Simulation summary

amorphous SiO2 with 4.1 OH per nm², HfCl4 adsorbed on a full inhibitor layer of tris(dimethylamino)(methyl)silane (bound by SiMe(NMe2)3 + H* → SiC5H15N2* + C2H7N; 1.4 per nm²), 1.45 nm² cell | transition-state theory on optB88-vdW//r2SCAN+rVV10 (remark: not checked against measurements; one patch of a glass that a learned potential made; the slab has a lower form; with estimated vibrations) | Arrhenius activation energy for molecular desorption (250 °C): 0.86 eV | log10 of the rate coefficient for molecular desorption in s⁻¹ at 150 °C: 7.0 | log10 of the rate coefficient for molecular desorption in s⁻¹ at 250 °C: 9.0 | log10 of the rate coefficient for molecular desorption in s⁻¹ at 350 °C: 10.3
amorphous Si3N4 with 4.3 NH2 and 4.3 NH per nm², HfCl4 adsorbed on a full inhibitor layer of benzotriazole (bound by benzotriazole + NH2* → C6H4N3* + NH3; 3.4 per nm²), 1.16 nm² cell | transition-state theory on r2SCAN+rVV10 (remark: not checked against measurements; one patch of a glass that a learned potential made; the slab has a lower form; with estimated vibrations) | Arrhenius activation energy for molecular desorption (250 °C): 0.54 eV | log10 of the frequency factor for molecular desorption in s⁻¹ at 250 °C: 16.5 | log10 of the rate coefficient for molecular desorption in s⁻¹ at 150 °C: 10.0 | log10 of the rate coefficient for molecular desorption in s⁻¹ at 250 °C: 11.2 | log10 of the rate coefficient for molecular desorption in s⁻¹ at 350 °C: 12.1
bare W(110) slab, MoOCl4 adsorbed on a full inhibitor layer of trimethoxy(propyl)silane (bound by Si(nPr)(OMe)3 → SiC5H13O2* + CH2O* + ½ H2; 2.0 per nm²), less one molecule per cell,, surface cell area 1.48 nm² | transition-state theory on r2SCAN+rVV10 (remark: not checked against measurements; the reference layer relaxed to a lower form; with estimated vibrations) | Arrhenius activation energy for molecular desorption (400 °C): 6.42 eV | log10 of the frequency factor for molecular desorption in s⁻¹ at 400 °C: 18.0 | log10 of the rate coefficient for molecular desorption in s⁻¹ at 250 °C: -43.9 | log10 of the rate coefficient for molecular desorption in s⁻¹ at 400 °C: -30.1 | log10 of the rate coefficient for molecular desorption in s⁻¹ at 550 °C: -21.4
amorphous Al₂O₃ with 7.2×10¹⁴ OH/cm², bis(cyclopentadienyl)dihydridomolybdenum adsorbed on a full inhibitor layer of acetylacetone (enol) (bound by Hacac + OH* → C5H7O2* + H2O; 3.6 per nm²), less one molecule per cell,, surface cell area 1.11 nm² | transition-state theory on rev-vdW-DF2//r2SCAN+rVV10 (remark: not checked against measurements; one patch of a glass that a learned potential made; the slab has a lower form; with estimated vibrations) | Arrhenius activation energy for molecular desorption (250 °C): 0.47 eV | log10 of the rate coefficient for molecular desorption in s⁻¹ at 150 °C: 11.4 | log10 of the rate coefficient for molecular desorption in s⁻¹ at 250 °C: 12.5